| compound | symmetry | case | functional | remark | result |
|---|---|---|---|---|---|
| 4H-carborundum | - | defect pair of antisite carbon on the silicon sublattice and an oxygen-for-carbon substitution, 4H polytype, charge +2, Cs symmetry, local vibrational mode: the 2nd highest of 2 | r²SCAN | may lie within the host's longitudinal optical band | proportion of the vibrational mode's kinetic energy localised on the carbon of the defect 0.52; fraction of the mode's kinetic energy on one C atom 1.53 Å from the defect C atom 0.14; fraction of the mode's kinetic energy on one C atom 1.52 Å from the defect C (larger fraction of 2 such atoms) 0.11; fractional contribution to the mode kinetic energy from the lesser contributor of 2 carbon atoms 1.52 Å from the defect's carbon 0.07; angle between the c axis and the displacement of the defect C atom 22 deg |
| wurtzite gallium mononitride | - | defect pair of a boron-for-gallium substitution and a zinc-for-gallium substitution, charge -1, C1 symmetry, local vibrational mode: the 2nd highest of 8 | r²SCAN | may lie within the host's longitudinal optical band | proportion of the vibrational mode's kinetic energy localised on the boron of the defect 0.29; mode kinetic energy fraction on N at 1.60 Å from the defect's B 0.20; mode kinetic energy fraction on N at 1.67 Å from the defect's B 0.12; fractional contribution to the mode kinetic energy from a N atom in the neighbourhood of the defect 0.07; mode kinetic energy fraction on N at 1.70 Å from the defect's B 0.05; mode kinetic energy fraction on N at 1.68 Å from the defect's B 0.05 |
| beta-gallium sesquioxide | C2/m | defect pair of a carbon-for-oxygen substitution and a germanium-for-gallium substitution, charge -1, at a 4-fold site of O and a 4-fold site of Ga, Cs symmetry, local vibrational mode: the only one, mainly a stretch of Ge-C | r²SCAN | - | proportion of the vibrational mode's kinetic energy localised on the carbon of the defect 0.89; fractional contribution to the mode kinetic energy from a Ge neighbour 1.81 Å away from the C of the defect 0.05 |
| sapphire (aluminum(III) oxide) | - | defect pair of a carbon-for-oxygen substitution and a nitrogen-for-oxygen substitution, charge +3, C1 symmetry, local vibrational mode: the 2nd highest of 2, shared by the defect's C and N | r²SCAN | may lie within the host's longitudinal optical band | proportion of the vibrational mode's kinetic energy localised on the carbon of the defect 0.34; proportion of the vibrational mode's kinetic energy localised on the nitrogen of the defect 0.30; mode kinetic energy fraction on O at 1.47 Å from the defect's C 0.11; mode kinetic energy fraction on Al at 1.93 Å from the defect's N 0.02; angle between the c axis and the displacement of the defect C atom 38 deg |
| diamond cubic elemental silicon | Fd-3m | defect pair of substitutional gold and the oxygen interstitial, charge -1, Cs symmetry, local vibrational mode: the highest of 2, an asymmetric Si-O-Si stretch | r²SCAN | - | proportion of the vibrational mode's kinetic energy localised on the oxygen of the defect 0.80; fraction of the mode's kinetic energy on a Si atom 1.62 Å from the defect's O atom (larger fraction of 2 such atoms) 0.10; lesser of the fractional contributions to the mode kinetic energy from the 2 Si neighbours 1.62 Å away from the O of the defect 0.10; angle between ⟨111⟩ and the displacement of the defect O atom 1 deg |
| α-quartz silicon(IV) oxide | - | defect pair of a carbon-for-silicon substitution and a phosphorus-for-silicon substitution, charge +1, C1 symmetry, local vibrational mode: the highest of 4 | r²SCAN | - | proportion of the vibrational mode's kinetic energy localised on the carbon of the defect 0.67; mode kinetic energy fraction on O at 1.27 Å from the defect's C 0.20; mode kinetic energy fraction on O at 1.28 Å from the defect's C 0.08; angle between the c axis and the displacement of the defect C atom 53 deg |
| monoclinic HfO2 | P21/c | Nb on Hf's site next to interstitial N, charge 0, at a 3-fold site of O, C1 symmetry, local vibrational mode: the only one, mainly a stretch of O-N | r²SCAN | the structure may be metastable in r2SCAN | proportion of the vibrational mode's kinetic energy localised on the nitrogen of the defect 0.56; mode kinetic energy fraction on O at 1.47 Å from the defect's N 0.40 |
| indium gallium zinc oxide (InGaZnO4) | P2/m | defect pair of an aluminum-for-zinc substitution and an oxygen self-interstitial, Ga and Zn ordered in rows, charge +1, C1 symmetry, local vibrational mode: the 4th highest of 4, mostly of atoms other than the defect's O and Al | r²SCAN | may lie within the host's longitudinal optical band | proportion of the vibrational mode's kinetic energy localised on the oxygen of the defect 0.03; fraction of the mode's kinetic energy on a nearby O atom (4th largest contribution among 4 such atoms) 0.03; fractional contribution to the mode kinetic energy from a Ga neighbour 1.87 Å away from the O of the defect 0.03; fraction of the mode's kinetic energy on an O atom 1.82 Å from the defect's Al (smaller fraction of 2 such atoms) 0.03 |